Simulation summary

When trigonal Sc3Pd2Pt (P-3m1) is calculated with r2SCAN, the σ_abs/V for a small spherical nanoparticle in water at λ = 400–700 nm is 32 μm²/μm³ and the σ_abs/V for a small spherical nanoparticle in water at λ = 700–1350 nm is 6.1 μm²/μm³.
We ran r2SCAN on Ag4Au3Sn2 (C2/m) and found that its σ_abs/V for a small spherical nanoparticle in water at λ = 400–700 nm is 17 μm²/μm³ and its σ_abs/V for a small spherical nanoparticle in water at λ = 700–1350 nm is 2.5 μm²/μm³.
We ran r2SCAN on rhombohedral CaRhIr2Ga4 (R-3m) and found that its σ_abs/V for a small spherical nanoparticle in water at λ = 400–700 nm is 16 μm²/μm³ and its σ_abs/V for a small spherical nanoparticle in water at λ = 700–1350 nm is 5.0 μm²/μm³.
We ran r2SCAN on monoclinic Sc5Se2 (C2/c) and found that its σ_abs/V for a small spherical nanoparticle in water at λ = 400–700 nm is 24 μm²/μm³ and its σ_abs/V for a small spherical nanoparticle in water at λ = 700–1350 nm is 7.8 μm²/μm³.
When monoclinic AgInGa2 (C2/m) is calculated with r2SCAN, the σ_abs/V for a small spherical nanoparticle in water at λ = 400–700 nm is 6.8 μm²/μm³ and the σ_abs/V for a small spherical nanoparticle in water at λ = 700–1350 nm is 2.2 μm²/μm³.
We ran r²SCAN+rVV10 on orthorhombic LaBiSb (Cmce) and found that its σ_abs/V for a small spherical nanoparticle in water at λ = 400–700 nm is 17 μm²/μm³ and its σ_abs/V for a small spherical nanoparticle in water at λ = 700–1350 nm is 6.8 μm²/μm³.
We ran r2SCAN on Y2MgRh2 (C2/c) and found that its σ_abs/V for a small spherical nanoparticle in water at λ = 400–700 nm is 15 μm²/μm³ and its σ_abs/V for a small spherical nanoparticle in water at λ = 700–1350 nm is 5.9 μm²/μm³.
When LaRh2Bi (Pnma) is calculated with r2SCAN, the σ_abs/V for a small spherical nanoparticle in water at λ = 400–700 nm is 18 μm²/μm³ and the σ_abs/V for a small spherical nanoparticle in water at λ = 700–1350 nm is 5.0 μm²/μm³.
We ran r2SCAN on YPt2AlSi (P4/nmm) and found that its σ_abs/V for a small spherical nanoparticle in water at λ = 400–700 nm is 27 μm²/μm³ and its σ_abs/V for a small spherical nanoparticle in water at λ = 700–1350 nm is 7.1 μm²/μm³.
We ran r2SCAN on orthorhombic La5ScIn6 (Immm) and found that its σ_abs/V for a small spherical nanoparticle in water at λ = 400–700 nm is 17 μm²/μm³ and its σ_abs/V for a small spherical nanoparticle in water at λ = 700–1350 nm is 4.3 μm²/μm³.
We ran r2SCAN on tetragonal Sc2VInN (P4/mmm) and found that its σ_abs/V for a small spherical nanoparticle in water at λ = 400–700 nm is 13 μm²/μm³ and its σ_abs/V for a small spherical nanoparticle in water at λ = 700–1350 nm is 5.2 μm²/μm³.
When hexagonal Y10Ge3Sb3 (P-62m) is calculated with r2SCAN, the σ_abs/V for a small spherical nanoparticle in water at λ = 400–700 nm is 15 μm²/μm³ and the σ_abs/V for a small spherical nanoparticle in water at λ = 700–1350 nm is 6.1 μm²/μm³.
We ran r2SCAN on Y6RhSe3S2 (C2/m) and found that its σ_abs/V for a small spherical nanoparticle in water at λ = 400–700 nm is 25 μm²/μm³ and its σ_abs/V for a small spherical nanoparticle in water at λ = 700–1350 nm is 12 μm²/μm³.
We ran r2SCAN on tetragonal La2Mg (I4/mmm) and found that its σ_abs/V for a small spherical nanoparticle in water at λ = 400–700 nm is 19 μm²/μm³ and its σ_abs/V for a small spherical nanoparticle in water at λ = 700–1350 nm is 4.9 μm²/μm³.
When rhombohedral SrMo6Te8 (R-3) is calculated with r²SCAN+rVV10, the σ_abs/V for a small spherical nanoparticle in water at λ = 400–700 nm is 6.3 μm²/μm³ and the σ_abs/V for a small spherical nanoparticle in water at λ = 700–1350 nm is 2.8 μm²/μm³.
When hexagonal MgCu5 (P-62m) is calculated with r2SCAN, the σ_abs/V for a small spherical nanoparticle in water at λ = 400–700 nm is 24 μm²/μm³ and the σ_abs/V for a small spherical nanoparticle in water at λ = 700–1350 nm is 1.9 μm²/μm³.
When Rh2IrPt2 (Immm) is calculated with r2SCAN, the σ_abs/V for a small spherical nanoparticle in water at λ = 400–700 nm is 7.4 μm²/μm³ and the σ_abs/V for a small spherical nanoparticle in water at λ = 700–1350 nm is 1.4 μm²/μm³.
We ran r2SCAN on monoclinic Mg3RhIn3 (C2/m) and found that its σ_abs/V for a small spherical nanoparticle in water at λ = 400–700 nm is 12 μm²/μm³ and its σ_abs/V for a small spherical nanoparticle in water at λ = 700–1350 nm is 3.4 μm²/μm³.
When hexagonal UAu2 (P6/mmm) is calculated with r2SCAN, the σ_abs/V for a small spherical nanoparticle in water at λ = 400–700 nm is 16 μm²/μm³ and the σ_abs/V for a small spherical nanoparticle in water at λ = 700–1350 nm is 4.3 μm²/μm³.
When La2Pt3CuAs4 (P-4m2) is calculated with r2SCAN, the σ_abs/V for a small spherical nanoparticle in water at λ = 400–700 nm is 15 μm²/μm³ and the σ_abs/V for a small spherical nanoparticle in water at λ = 700–1350 nm is 7.6 μm²/μm³.
When tetragonal MnPt5Ag2 (I4/mmm) is calculated with r2SCAN, the σ_abs/V for a small spherical nanoparticle in water at λ = 400–700 nm is 14 μm²/μm³ and the σ_abs/V for a small spherical nanoparticle in water at λ = 700–1350 nm is 3.5 μm²/μm³.
We ran r2SCAN on Mo2NiPt (Pmmn) and found that its σ_abs/V for a small spherical nanoparticle in water at λ = 400–700 nm is 7.8 μm²/μm³ and its σ_abs/V for a small spherical nanoparticle in water at λ = 700–1350 nm is 3.3 μm²/μm³.
We ran r²SCAN+rVV10 on orthorhombic La2GaAs (Cmcm) and found that its σ_abs/V for a small spherical nanoparticle in water at λ = 400–700 nm is 14 μm²/μm³ and its σ_abs/V for a small spherical nanoparticle in water at λ = 700–1350 nm is 5.9 μm²/μm³.
When MoRh4 (I4/m) is calculated with r2SCAN, the σ_abs/V for a small spherical nanoparticle in water at λ = 400–700 nm is 6.4 μm²/μm³ and the σ_abs/V for a small spherical nanoparticle in water at λ = 700–1350 nm is 1.9 μm²/μm³.